the reaction Ti(Cp)* + H* → Ti* + CpH* on N/Ti-terminated TiN(100); RPBE//rev-vdW-DF2 (remark: this method puts whole depositions too far uphill); reaction energy at infinite separation of the adsorbed species 2.54 eV
a-HfO₂ (6.7 OH/nm²), reaction O-H* + HfCl4 → O-HfCl3* + HCl at a full inhibitor layer of hexanethiol (bound by HexSH + OH* → C6H13S* + H2O; 4.2 per nm²), 1.19 nm² cell; rev-vdW-DF2//r2SCAN+rVV10 (remark: not checked against measurements; one patch of a glass that a learned potential made; the separated products may be too high); energy of the separated products relative to the separated reactants 0.38 eV
the reaction HCOOH* + O* → HCOO* + OH* on Mo(110) precovered with 10.7 O per nm², 1.12 nm² cell; RPBE//rev-vdW-DF2 (remark: not checked against measurements; the layer rearranges into a lower form than its reference; the layer has a lower arrangement that the search missed); reaction energy at infinite separation of the adsorbed species -0.44 eV
α-cristobalite SiO2(101) with 4.9 single silanols per nm², reaction O-SiH2I* + NH2 → O-SiHI* + NH3 (hydrogen abstraction by a radical; following O-H* + SiH2I2 → O-SiH2I* + HI; the grafted Si is bonded to one O of the surface), 1.63 nm² cell; r2SCAN+rVV10 (remark: not checked against measurements); energy of the separated products relative to the separated reactants -0.89 eV; ΔE_rxn from separated reactants to products still adsorbed on the surface -1.56 eV; energy change on desorption of the product molecule (adsorbed → gas) 0.66 eV
clean (0001) surface of ruthenium, reaction SiMe2Cl2 → C2H5Cl2Si* + H* (by C-H scission; SiMe2Cl2 = dichlorodimethylsilane), 1.01 nm² cell; optB88-vdW//r2SCAN+rVV10 (remark: not checked against measurements); reaction energy to the adsorbed products relative to the separated reactants (annealed surface) -1.05 eV
a-Ta₂O₅ with 4.7 OH/nm², reaction O-H* + AlMe2Cl → O-AlMeCl* + CH4 (first ligand exchange), 1.27 nm² cell; RPBE//r2SCAN+rVV10 (remark: not checked against measurements; one patch of a glass that a learned potential made); overall reaction energy, from separated reactants to separated products -2.14 eV; overall reaction energy at the best site found, separated reactants to separated products -2.64 eV; reaction energy to the adsorbed product state, referenced to the separated reactants, before desorption -1.35 eV
a-Al₂O₃ (7.2 OH/nm²), reaction [CH3S]* + Mo(CO)6 → [CH3S]Mo(CO)5* + CO at a full inhibitor layer of methanethiol (bound by MeSH + OH* → CH3S* + H2O; 4.5 per nm²), less one molecule per cell,, 1.11 nm² cell; HSE06-D3(BJ)//r2SCAN+rVV10 (remark: not checked against measurements; one patch of a glass that a learned potential made; the slab has a lower form); ΔE, separated reactants → adsorbed products -0.48 eV; energy of the separated products relative to the separated reactants -0.30 eV
(111) surface of silicon with one H atop every top-layer Si atom, etch step (*Si)SiCl3 → *SiCl + SiCl2(g) (SiCl2 leaving), 1.15 nm² cell; HSE06-D3(BJ)//r2SCAN+rVV10 (remark: r2SCAN+rVV10 missed its lab check on desorption); ΔE_rxn including desorption of the products 2.14 eV; energy of the desorbed gaseous product relative to its adsorbed state 0.42 eV